Simulation summary

Bi3ScSe3Te3 (R3m); rVV10; formation energy from the elements: -0.5 eV per atom
rhombohedral ordered Sn0.25Si0.25Ge0.5 (No. 160), under 1 GPa pressure; r2SCAN meta-GGA; volume: 25 Å^3/atom
tetragonal ZnSnBi2 (No. 122), +1.5% [001] uniaxial strain, lateral dimensions fixed; DFT (PBEsol); DOS within ~0.2 eV of E_F: 0.111 states/eV per atom; strain energy: 1.324 meV atom⁻¹; uniaxial tensile stress (negative in compression): 0.810 GPa
D022 VAl3 (I4/mmm), +1.6% uniaxial strain along [100], other dimensions held; DFT (PBEsol) (remark: without LO-TO splitting); highest phonon wavenumber at q = 0 (without LO–TO splitting): 379 cm-1
KTaF6 (Fm-3m), on the lattice of RbTaF6; PBEsol+D3(BJ)-ATM; static dielectric constant: 4
orthorhombic TaTi2Fe3Co3Si3 (No. 44); rVV10 (remark: doubtful: it includes the strain energy of another functional's geometry); enthalpy of mixing ΔH_mix from the F-43m end members TiFeCoSi and TaFeCoSi: 3.247 meV atom⁻¹
monoclinic TaWMo2 (No. 12); DFT (PBEsol); formation energy from the elements: -0.1 eV per atom
Cs2SrHgCl6 (Fm-3m); r2SCAN+D3(BJ) (remark: doubtful: it includes the strain energy of another functional's geometry); formation energy from the elements: -2.1 eV per atom
Sr2IrH5 (I4mm), +3.6% uniaxial strain along [001]; HSE06 hybrid DFT; a-axis lattice constant: 5.293 Å; lattice parameter c: 8.120 Å; ρ: 5.439 g/cm³; mean NN distance: 1.934 Å; shortest Ir–X distance (X in the first shell): 1.680 Å; maximum distance from Ir to its first-shell neighbors: 1.756 Å [observed: unstrained Sr2IrH5 (fluorite-type metal lattice, Fm-3m): density = 5.46 g/cm³]
orthorhombic TaNb2WP4 (No. 25); r2SCAN meta-GGA; volume: 15 Å^3/atom
trigonal InAuNiSn (No. 156), -0.75% (11-20) biaxial strain; r2SCAN+rVV10; DOS within ~0.2 eV of E_F: 0.458 states/eV per atom; average band velocity magnitude at E_F: 8.231 10⁵ m/s; average in-plane stress (tensile positive): -0.953 GPa
trigonal Sn4Ge7Si (No. 156); DFT (PBEsol); c33: 120.4 GPa; c44: 26.96 GPa; isotropic Poisson ratio (VRH): 0.285; H_V (empirical estimate): 4.279 GPa; polycrystalline longitudinal sound velocity: 4.204 km/s; S-wave velocity of the polycrystalline material: 2.306 km/s
tetragonal TiV5W2 (No. 139); DFT (PBEsol); volume: 14 Å^3/atom
tetragonal GeSe2 (No. 136); r2SCAN meta-GGA; DOS within ~0.2 eV of E_F: 0.336 states/eV per atom
orthorhombic WRuCoNi (No. 47); PBEsol+SOC; magnetic moment: 0.2 μ_B/atom
Ga5As4Sb (I-4m2); HSE06 hybrid DFT; calculated direct band gap: 0.919 eV; m_h* (harmonic average over directions): 0.122 m_0
Mg3HfTi2Ir3Ga3 (Imm2); rev-vdW-DF2 (remark: doubtful: it includes the strain energy of another functional's geometry); formation energy from the elements: -0.5 eV per atom
monoclinic Ca2MgTe3 (No. 9); vdW-DF-cx (remark: doubtful); m_h* (harmonic average over directions): 4.828 m_0
cubic BaZrF6 (No. 225); DD-RSH-CAM; calculated energy gap: 13.9 eV
orthorhombic MgZn3S2Te2 (No. 38); r2SCAN meta-GGA; ρ: 4.526 g/cm³; mean NN distance: 2.459 Å; a-axis lattice constant: 4.110 Å; lattice constant b: 8.329 Å; lattice parameter c: 11.57 Å; average distance from the Zn site to its 4 nearest neighbors: 2.509 Å
monoclinic RbLiCd3O4 (No. 8); DFT (PBEsol); G_H: 26.31 GPa; Hill Young's modulus E_H: 70.54 GPa; isotropic Poisson ratio (VRH): 0.341; polycrystalline longitudinal sound velocity: 4.274 km/s; S-wave velocity of the polycrystalline material: 2.102 km/s
Ga2Al3As2Sb3 (R3m), at 1.5 GPa; HSE06 hybrid DFT; minimum optical phonon frequency ω_min at the Γ point (imaginary modes negative): 37.41 cm-1
rhombohedral Ca2AuO2Br (No. 166); DFT (PBEsol); c33: 112.2 GPa; c44: 16.87 GPa; isotropic Poisson ratio (VRH): 0.338; polycrystalline longitudinal sound velocity: 4.094 km/s; S-wave velocity of the polycrystalline material: 2.024 km/s; Θ_D (elastic): 251.5 K
cubic Ir2Si (No. 225); HSE06 hybrid DFT (remark: without LO-TO splitting); highest phonon wavenumber at q = 0 (without LO–TO splitting): 387 cm-1